## VNbBiTaLi4O12 (#146)
HSEsol results
theoretical band gap: 2.90 eV

## alpha-quartz silica (0001), film thickness 7.4 Å
PBE+D3(BJ) results
theoretical band gap: 4.07 eV
observed: bulk SiO2 (quartz, P3121): band gap = 9.0 eV (approximate)